First-principles data

formula & space group & system & method & remark & result \\
\hline
(101) face of alpha-cristobalite SiO2 carrying 4.9 hydroxyls per square nanometre as single silanols & - & C atom (in a molecule with no bond to the surface; bonded to O and 2 C; one of 4 alike) of intact adsorbed Pd(acac)2, θ = 0.61 nm⁻² & r2SCAN ΔSCF on r2SCAN+rVV10 geometries & its lab check passed, but had no case like this & C 1s core ionization energy (relative to the vacuum level of the surface with no adsorbate, calibrated using one experimental peak) 292.65 eV \\
TiN (titanium mononitride) & Fm-3m & (2 4 3) facet, unreconstructed vicinal of Ti-terminated (111), edge termination second lowest in energy in PBEsol at midpoint chemical potentials, minimum coordination 2 (on Ti), no excess or deficit relative to crystal and terraces & LDA on rescaled PBEsol geometries & not checked against measurements & surface formation energy (chemical potentials midway between the pure elements' limits) 4.36 J/m^2 \\